Within PET-MAD-S 1.6 (machine-learned potential), the point defect As_Sn in ordered Sn₀.₁₂₅Ge₀.₆₂₅Si₀.₂₅ in P3m1 (1-in-4 replacement) is found to have a ΔE_sub of 0.04 eV.
Within r2SCAN meta-GGA, the point defect Sn_Sb (next to 3 Al and 1 In) in ordered In₀.₈Al₀.₂P₀.₆Sb₀.₄ in Cm (1-in-6 replacement) is found to have a ΔE_sub of 1.27 eV.
Within r2SCAN+D3(BJ), the point defect I_Se (site 3 of 4) in Bi₃Sb₃Se₄Te₅ in P1 (1-in-8 replacement) (remark: doubtful: it includes the strain energy of another functional's geometry) is found to have a ΔE_sub of 0.32 eV.
The point defect In_Cd in ordered CdSe₀.₇₅S₀.₂₅ in P-43m (1-in-16 replacement) was studied in DFT-LDA (remark: doubtful: it includes the strain energy of another functional's geometry), where its ΔE_sub equals 0.65 eV.
Pt substituting for Ni in CoPdNiSi6 in P3m1 (1 in 4) was studied in r2SCAN meta-GGA, where its ΔE_sub equals -0.22 eV.
The point defect Al_Zn in ordered Mg₀.₅Zn₀.₅Se in P3m1 (1-in-9 replacement) was studied in PET-OMat-S (machine-learned potential), where its ΔE_sub equals 0.38 eV.
Within DFT (PBEsol), Sb substituting for Se (site 2 of 4) in Al2Se3 in R3 (1 in 24) is found to have a ΔE_sub of 1.86 eV.
Within SevenNet-l3i5 (machine-learned potential), the point defect Al_Si in orthorhombic platinum silicide (1-in-16 replacement) is found to have a ΔE_sub of -0.89 eV.
Within PET-MAD-S 1.6 (machine-learned potential), the point defect Nb_Ti (site 2 of 2) in Ti₂HfCN₂ in Imm2 (1-in-10 replacement) is found to have a ΔE_sub of 1.27 eV.
Within PBE+D3(BJ), the point defect Sb_Mo in 2H-molybdenum diselenide ((0001)-oriented, in-plane biaxial strain of +3%, 1 of 8 sites doped) is found to have a ΔE_sub of 4.05 eV.
Within SevenNet-0 (machine-learned potential), the point defect As_Te (site 6 of 6) in MgZn₅Te₆ in P1 (1-in-12 replacement) is found to have a ΔE_sub of 0.97 eV.
The point defect Li_Ag in Mg₂PdAg in P4/mmm (1-in-8 replacement) was studied in DFT (PBEsol) (remark: doubtful: it includes the strain energy of another functional's geometry), where its ΔE_sub equals 0.18 eV.
Within DFT-LDA, the point defect I_Se in cubic palladium diselenide (1-in-16 replacement) (remark: doubtful: it includes the strain energy of another functional's geometry) is found to have a ΔE_sub of 0.27 eV.
The point defect Ba_Rb in vacancy-ordered double perovskite rubidium hexabromostannate in Fm-3m (1-in-8 replacement) was studied in SCAN (remark: doubtful: it includes the strain energy of another functional's geometry), where its ΔE_sub equals -1.90 eV.
Within r2SCAN meta-GGA, Fe substituting for Sn (site 2 of 3) in HfSn3O8 in Pmmm (1 in 6) is found to have a ΔE_sub of 2.71 eV.
Within PBE+D3(BJ), the point defect Bi_Se in ordered Hf₀.₅Ti₀.₅SeTe in P2/m (1-in-8 replacement) is found to have a ΔE_sub of 2.17 eV.
Within DFT-LDA, the point defect Lu_Hf (next to 6 S) in ordered HfS₁.₅Se₀.₅ in P3m1 (1-in-8 replacement) (remark: doubtful: it includes the strain energy of another functional's geometry) is found to have a ΔE_sub of 0.31 eV.
Within PET-OMat-S (machine-learned potential), the point defect In_Si (next to 1 Mo, 3 Nb, 9 Si and 1 Ti) in TiNb₂MoSi₈ in C222 (1-in-16 replacement) is found to have a ΔE_sub of 1.74 eV.
Zr substituting for La in Mg3La in Fm-3m (1 in 8) was studied in DFT (PBEsol) (remark: doubtful), where its ΔE_sub equals 1.14 eV.
Within DFT-LDA, the point defect Ga_Nb in NbSiC₂ in P6₃mc (1-in-8 replacement) is found to have a ΔE_sub of 0.40 eV.
Within DFT (PBEsol), the point defect Cu_Zn (site 1 of 3) in ordered Cd₀.₂₅Zn₀.₇₅O in Pm (1-in-12 replacement) is found to have a ΔE_sub of 2.60 eV.
Within DFT-LDA, B substituting for Be in alpha-quartz BeF2 in P3121 (1 in 9) (remark: doubtful: it includes the strain energy of another functional's geometry) is found to have a ΔE_sub of 6.68 eV.
The point defect As_Se (next to 3 Sn) in TaSnSe₄ in P-3m1 (1-in-16 replacement) was studied in optB88-vdW (remark: doubtful: it includes the strain energy of another functional's geometry), where its ΔE_sub equals 1.27 eV.
The point defect Cu_Au in Nb₃Au in Pm-3n (1-in-8 replacement) was studied in DFT-LDA (remark: doubtful: it includes the strain energy of another functional's geometry), where its ΔE_sub equals 0.77 eV.